At the DFT (r2SCAN) level, wurtzite Al0.67Sc0.33N with Ga on 16.7% of the cation sites (stress-free, one quasi-random Al24Sc16Ga8N48 cell, uniform polarization reversal through the layered hexagonal structure) (remark: the same calculation in r2SCAN+rVV10 missed its lab check; real films switch at far lower fields) shows an Ec,int from the path's maximum slope, forward direction of 16.4 MV/cm and an intrinsic switching field from the maximum slope of the energy path, backward of 16.4 MV/cm.
According to DFT (r2SCAN), ZrO2 in the polar orthorhombic Pca2_1 structure with Y replacing 6.25% of the cations and O vacancies on 1.56% (compensating) and 3.12% (uncompensated) of the O sites (zero stress, single Zr30Y2O61 SQS, homogeneous polarization switching via the tetragonal phase) (remark: the same calculation in r2SCAN+rVV10 missed its lab check; real films switch at far lower fields) has an Ec,int from the path's maximum slope, forward direction of 8.5 MV/cm and an intrinsic switching field from the maximum slope of the energy path, backward of 5.6 MV/cm.
At the r2SCAN+rVV10 level, polar orthorhombic (Pca21) HfO2 with Sc on 12.5% of the cation sites and Ta on 12.5% of the cation sites (stress-free, one quasi-random Hf24Sc4Ta4O64 cell, uniform polarization reversal with the polar and spacer layers swapping roles) (remark: this method missed its lab check; real films switch at far lower fields) shows an Ec,int from the path's maximum slope, forward direction of 16.6 MV/cm and an intrinsic switching field from the maximum slope of the energy path, backward of 14.7 MV/cm.
At the DFT-LDA level, tin-doped ZrO2 in the polar Pca2_1 phase, Sn on 6.25% of cation sites (zero pressure, single Zr30Sn2O64 SQS realization, uniform (no nucleation or domain walls) switching via Pbcm with through-plane O displacement past the cations) (remark: the same calculation in r2SCAN+rVV10 missed its lab check; real films switch at far lower fields) shows an Ec,int from the path's maximum slope, forward direction of 14.0 MV/cm and an intrinsic switching field from the maximum slope of the energy path, backward of 13.9 MV/cm.
According to DFT (PBEsol), polar orthorhombic (Pca21) ZrO2 with Mg on 9.38% of the cation sites and compensating vacancies on 4.69% of the O sites (stress-free, one quasi-random Zr29Mg3O61 cell, uniform polarization reversal with oxygen crossing the cation planes, through Pbcm) (remark: the same calculation in r2SCAN+rVV10 missed its lab check; a more distorted form of the stress-free polar phase is lower; real films switch at far lower fields) has an Ec,int from the path's maximum slope, forward direction of 16.9 MV/cm and an intrinsic switching field from the maximum slope of the energy path, backward of 12.1 MV/cm.
According to DFT-LDA, polar o-ZrO2 with 6.25% of the cations replaced by Sc and 1.56% of the O sites left vacant as compensation ((111) epitaxial film, biaxial strain of 0%, alloy modelled by one Zr30Sc2O63 SQS, spatially uniform switching where the spacer layers turn polar and the polar layers turn into spacers) (remark: the same calculation in r2SCAN+rVV10 missed its lab check; real films switch at far lower fields) has an Ec,int from the path's maximum slope, forward direction of 8.4 MV/cm and an intrinsic switching field from the maximum slope of the energy path, backward of 6.9 MV/cm.
At the DFT-LDA level, wurtzite Al0.67Sc0.33N doped with Zn on 18.8% of cation sites and charge-compensated by vacancies on 6.25% of the N sites (zero external stress, single Al23Sc16Zn9N45 SQS cell, concerted ferroelectric switching via layered hexagonal geometry) (remark: the same calculation in r2SCAN+rVV10 missed its lab check; real films switch at far lower fields) shows an Ec,int from the path's maximum slope, forward direction of 8.3 MV/cm and an intrinsic switching field from the maximum slope of the energy path, backward of 6.5 MV/cm.
At the DFT (r2SCAN) level, La- and Ta-codoped o-ZrO2 (Pca2₁), La at 12.5% and Ta at 12.5% of the cation sublattice (zero stress, single Zr24La4Ta4O64 SQS, homogeneous polarization switching via the tetragonal phase) (remark: the same calculation in r2SCAN+rVV10 missed its lab check; the polar phase is strongly distorted; real films switch at far lower fields) shows an Ec,int from the path's maximum slope, forward direction of 6.7 MV/cm and an intrinsic switching field from the maximum slope of the energy path, backward of 6.6 MV/cm.
According to DFT-LDA, wurtzite ZnO containing 66.7 at.% magnesium relative to total cations (zero external stress, single Mg32Zn16O48 SQS cell, concerted ferroelectric switching via layered hexagonal geometry) (remark: the same calculation in r2SCAN+rVV10 missed its lab check; real films switch at far lower fields) has an Ec,int from the path's maximum slope, forward direction of 10.7 MV/cm and an intrinsic switching field from the maximum slope of the energy path, backward of 10.7 MV/cm.
According to r2SCAN+rVV10, polar orthorhombic (Pca21) Hf0.5Zr0.5O2 with Cr on 6.25% of the cation sites and compensating vacancies on 1.56% of the O sites (stress-free, one quasi-random Hf15Zr15Cr2O63 cell, uniform polarization reversal with oxygen crossing the cation planes, through Pbcm) (remark: this method missed its lab check; real films switch at far lower fields) has an Ec,int from the path's maximum slope, forward direction of 19.0 MV/cm and an intrinsic switching field from the maximum slope of the energy path, backward of 16.9 MV/cm.
At the DFT (r2SCAN) level, germanium-doped Hf0.5Zr0.5O2 in the polar Pca2_1 phase, Ge on 6.25% of cation sites ((111) film with εxx = εyy = +2% in the film plane, one Hf15Zr15Ge2O64 SQS supercell, all polar units switched together via the tetragonal phase) (remark: the same calculation in r2SCAN+rVV10 missed its lab check; the tetragonal structure is distorted; real films switch at far lower fields) shows an Ec,int from the path's maximum slope, forward direction of 12.1 MV/cm and an intrinsic switching field from the maximum slope of the energy path, backward of 5.5 MV/cm.
According to r2SCAN+rVV10, polar orthorhombic (Pca21) HfO2 with Ca on 3.12% of the cation sites and compensating vacancies on 1.56% of the O sites ((111) film at -3% biaxial strain, one quasi-random Hf31CaO63 cell, uniform polarization reversal with oxygen crossing the cation planes, through Pbcm) (remark: this method missed its lab check; real films switch at far lower fields) has an Ec,int from the path's maximum slope, forward direction of 16.8 MV/cm and an intrinsic switching field from the maximum slope of the energy path, backward of 20.4 MV/cm.
At the DFT-LDA level, wurtzite GaN containing 37.5 at.% scandium relative to total cations (zero external stress, single Ga30Sc18N48 SQS cell, concerted ferroelectric switching via layered hexagonal geometry) (remark: the same calculation in r2SCAN+rVV10 missed its lab check; real films switch at far lower fields) shows an Ec,int from the path's maximum slope, forward direction of 14.3 MV/cm and an intrinsic switching field from the maximum slope of the energy path, backward of 14.3 MV/cm.
According to DFT-LDA, polar orthorhombic (Pca21) Hf0.5Zr0.5O2 with Ca on 3.12% of the cation sites and compensating vacancies on 1.56% of the O sites (stress-free, one quasi-random Zr16Hf15CaO63 cell, uniform polarization reversal with oxygen crossing the cation planes, through Pbcm) (remark: the same calculation in r2SCAN+rVV10 missed its lab check; real films switch at far lower fields) has an Ec,int from the path's maximum slope, forward direction of 17.4 MV/cm and an intrinsic switching field from the maximum slope of the energy path, backward of 17.5 MV/cm.
According to DFT (PBEsol), wurtzite Al0.67Sc0.33N containing 16.7 at.% yttrium relative to total cations (zero external stress, single Al24Sc16Y8N48 SQS cell, concerted ferroelectric switching via layered hexagonal geometry) (remark: the same calculation in r2SCAN+rVV10 missed its lab check; real films switch at far lower fields) has an Ec,int from the path's maximum slope, forward direction of 7.8 MV/cm and an intrinsic switching field from the maximum slope of the energy path, backward of 8.4 MV/cm.
At the DFT (r2SCAN) level, Pca2_1 ZrO2:Ta with 12.5% Ta and 3.12% charge-compensating vacancies, both on the cation sublattice (zero pressure, single Zr27Ta4O64 SQS realization, uniform (no nucleation or domain walls) switching via Pbcm with through-plane O displacement past the cations) (remark: the same calculation in r2SCAN+rVV10 missed its lab check; real films switch at far lower fields) shows an Ec,int from the path's maximum slope, forward direction of 15.7 MV/cm and an intrinsic switching field from the maximum slope of the energy path, backward of 16.5 MV/cm.
At the DFT-LDA level, wurtzite GaN containing 33.3 at.% scandium relative to total cations ((0001) layer under equibiaxial strain of +2%, one Ga32Sc16N48 special quasi-random cell, domain-wall-free polarity inversion through the h-BN-like layered structure) (remark: the same calculation in r2SCAN+rVV10 missed its lab check; real films switch at far lower fields) shows an Ec,int from the path's maximum slope, forward direction of 18.2 MV/cm and an intrinsic switching field from the maximum slope of the energy path, backward of 18.2 MV/cm.
At the r2SCAN+rVV10 level, polar o-ZrO2 with 6.25% of the cations replaced by Mn and 3.12% of the O sites left vacant as compensation (zero pressure, single Zr30Mn2O62 SQS realization, uniform (no nucleation or domain walls) switching via Pbcm with through-plane O displacement past the cations) (remark: this method missed its lab check; real films switch at far lower fields) shows an Ec,int from the path's maximum slope, forward direction of 13.8 MV/cm and an intrinsic switching field from the maximum slope of the energy path, backward of 13.8 MV/cm.
At the DFT (PBEsol) level, wurtzite Al0.67Sc0.33N containing 16.7 at.% lanthanum relative to total cations ((0001) layer under equibiaxial strain of -1%, one Al24Sc16La8N48 special quasi-random cell, domain-wall-free polarity inversion through the h-BN-like layered structure) (remark: the same calculation in r2SCAN+rVV10 missed its lab check; real films switch at far lower fields) shows an Ec,int from the path's maximum slope, forward direction of 26.8 MV/cm and an intrinsic switching field from the maximum slope of the energy path, backward of 26.3 MV/cm.
According to DFT-LDA, polar orthorhombic HfO2 (space group Pca2_1) with 6.25% of the cations replaced by V and 3.12% of the anions replaced by N (zero pressure, single Hf30V2O62N2 SQS realization, uniform (no nucleation or domain walls) switching via Pbcm with through-plane O displacement past the cations) (remark: the same calculation in r2SCAN+rVV10 missed its lab check; real films switch at far lower fields) has an Ec,int from the path's maximum slope, forward direction of 18.6 MV/cm and an intrinsic switching field from the maximum slope of the energy path, backward of 18.5 MV/cm.
According to DFT (r2SCAN), tin-doped HfO2 in the polar Pca2_1 phase, Sn on 6.25% of cation sites (zero pressure, single Hf30Sn2O64 SQS realization, uniform (no nucleation or domain walls) switching via Pbcm with through-plane O displacement past the cations) (remark: the same calculation in r2SCAN+rVV10 missed its lab check; real films switch at far lower fields) has an Ec,int from the path's maximum slope, forward direction of 17.8 MV/cm and an intrinsic switching field from the maximum slope of the energy path, backward of 17.8 MV/cm.
At the DFT-LDA level, o-ZrO2 (Pca2₁, polar) ((111) film at -3% in-plane biaxial strain, single-domain switching, polar and nonpolar (spacer) layers trading places) (remark: the same calculation in r2SCAN+rVV10 missed its lab check; real films switch at far lower fields) shows an Ec,int from the path's maximum slope, forward direction of 11.2 MV/cm and an intrinsic switching field from the maximum slope of the energy path, backward of 11.1 MV/cm.
According to DFT-LDA, polar orthorhombic (Pca21) HfO2 with Te on 6.25% of the cation sites (stress-free, one quasi-random Hf30Te2O64 cell, uniform polarization reversal with oxygen crossing the cation planes, through Pbcm) (remark: the same calculation in r2SCAN+rVV10 missed its lab check; real films switch at far lower fields) has an Ec,int from the path's maximum slope, forward direction of 19.4 MV/cm and an intrinsic switching field from the maximum slope of the energy path, backward of 19.4 MV/cm.
According to DFT (r2SCAN), polar orthorhombic (Pca21) ZrO2 with Ba on 3.12% of the cation sites and compensating vacancies on 1.56% of the O sites ((111) film at -1% biaxial strain, one quasi-random Zr31BaO63 cell, uniform polarization reversal with the polar and spacer layers swapping roles) (remark: the same calculation in r2SCAN+rVV10 missed its lab check; real films switch at far lower fields) has an Ec,int from the path's maximum slope, forward direction of 8.7 MV/cm and an intrinsic switching field from the maximum slope of the energy path, backward of 5.1 MV/cm.
According to r2SCAN+rVV10, wurtzite AlN containing 16.7 at.% lutetium relative to total cations ((0001) layer under equibiaxial strain of +1%, one Al40Lu8N48 special quasi-random cell, domain-wall-free polarity inversion through the h-BN-like layered structure) (remark: this method missed its lab check; real films switch at far lower fields) has an Ec,int from the path's maximum slope, forward direction of 28.4 MV/cm and an intrinsic switching field from the maximum slope of the energy path, backward of 28.4 MV/cm.
According to DFT-LDA, wurtzite AlN with Er on 25% of the cation sites (stress-free, one quasi-random Al36Er12N48 cell, uniform polarization reversal through the layered hexagonal structure) (remark: the same calculation in r2SCAN+rVV10 missed its lab check; real films switch at far lower fields) has an Ec,int from the path's maximum slope, forward direction of 22.2 MV/cm and an intrinsic switching field from the maximum slope of the energy path, backward of 20.5 MV/cm.
At the DFT (r2SCAN) level, layered Al-doped Pca2₁ HfO2, Al on 6.25% of cation sites filling adjacent cation planes ⊥ b in turn, with compensating vacancies on 1.56% of O sites (polar–spacer layer exchange pathway, uniform ferroelectric switching in a Hf30Al2O63 supercell at zero stress) (remark: the same calculation in r2SCAN+rVV10 missed its lab check; another path to the same state is lower; real films switch at far lower fields) shows an Ec,int from the path's maximum slope, forward direction of 15.3 MV/cm and an intrinsic switching field from the maximum slope of the energy path, backward of 8.8 MV/cm.
According to r2SCAN+rVV10, polar o-HfO2 with 3.12% of the cations replaced by Mg and 1.56% of the O sites left vacant as compensation (zero pressure, single Hf31MgO63 SQS realization, uniform (no nucleation or domain walls) switching via Pbcm with through-plane O displacement past the cations) (remark: this method missed its lab check; real films switch at far lower fields) has an Ec,int from the path's maximum slope, forward direction of 17.3 MV/cm and an intrinsic switching field from the maximum slope of the energy path, backward of 17.3 MV/cm.
According to r2SCAN+rVV10, polar orthorhombic (Pca21) Hf0.25Zr0.75O2 with uncompensated vacancies on 1.56% of the O sites (stress-free, one quasi-random Zr24Hf8O63 cell, uniform polarization reversal with the polar and spacer layers swapping roles) (remark: this method missed its lab check; real films switch at far lower fields) has an Ec,int from the path's maximum slope, forward direction of 12.6 MV/cm and an intrinsic switching field from the maximum slope of the energy path, backward of 10.4 MV/cm.
At the DFT (PBEsol) level, In-doped wurtzite AlN (16.7% of cations replaced), dopants in full columns along [0001] (stress: 0, cell: Al40In8N48, polarization switching: homogeneous, path: via layered hexagonal) (remark: the same calculation in r2SCAN+rVV10 missed its lab check; real films switch at far lower fields) shows an Ec,int from the path's maximum slope, forward direction of 34.2 MV/cm and an intrinsic switching field from the maximum slope of the energy path, backward of 34.2 MV/cm.
At the r2SCAN+rVV10 level, polar orthorhombic (Pca21) HfO2 with La on 3.12% of the cation sites and F on 1.56% of the anion sites (stress-free, one quasi-random Hf31LaO63F cell, uniform polarization reversal with oxygen crossing the cation planes, through Pbcm) (remark: this method missed its lab check; real films switch at far lower fields) shows an Ec,int from the path's maximum slope, forward direction of 16.9 MV/cm and an intrinsic switching field from the maximum slope of the energy path, backward of 16.9 MV/cm.
At the DFT (r2SCAN) level, GaN (wurtzite, P6_3mc) (stress-free, uniform polarization reversal through the layered hexagonal structure) (remark: the same calculation in r2SCAN+rVV10 missed its lab check; real films switch at far lower fields) shows an Ec,int from the path's maximum slope, forward direction of 38.7 MV/cm and an intrinsic switching field from the maximum slope of the energy path, backward of 38.7 MV/cm.